Simulation summary

Task: estimate the r2SCAN result for Hf5Ru4Cu (P4/mmm).
Answer: states at the Fermi level 0.33 per eV per atom

Q: What does r²SCAN+rVV10 give for monoclinic SnHgAg$_2$Te$_3$S (Cm)?
A: The mean Bader charge (Ag) is 0.22 e, the mean Bader charge (Hg) is 0.26 e, the mean Bader charge (Sn) is 0.99 e, the mean Bader charge (Te) is -0.30 e and the mean Bader charge (S) is -0.77 e.

Task: estimate the r2SCAN result for VFe2Co (P4/mmm).
Answer: mean Bader charge (V) 0.82 e, mean Bader charge (Fe) -0.23 e and mean Bader charge (Co) -0.36 e

Q: What does r²SCAN+rVV10 give for monoclinic NbTl$_2$Br$_4$Cl$_2$ (C2/m)?
A: The energy above hull is 2 meV/atom, the cohesive energy is 3.41 eV/atom, the density is 5.66 g/cm³ and the formation energy with spin-orbit coupling is -1.144 eV/atom.

Q: What does r²SCAN+rVV10 give for triclinic C$_{14}$H$_{12}$ClNO$_3$ (P$\bar{1}$)?
A: The quadrupole coupling size (Cl) is 68.4 MHz and the highest NQR line (Cl) is 34.3 MHz.

When FeCo2Si (L21, Fm-3m) is measured, the saturation magnetisation is 1.508 T.
Q: What does r2SCAN give for tetragonal FeCo$_2$Si (P4/mmm)?
A: The magnetisation is 1.55 T and the spin polarisation at Fermi level is 25 %.

Q: What does r2SCAN give for K7Au5O2 (Immm)?
A: The mean Bader basin volume (K) is 21.1 Å³, the mean Bader basin volume (Au) is 40.9 Å³ and the mean Bader basin volume (O) is 16.4 Å³.

Q: What does r2SCAN give for triclinic NbFeLi$_4$Po$_2$O$_{12}$ (P1)?
A: The formation energy is -1.69 eV/atom.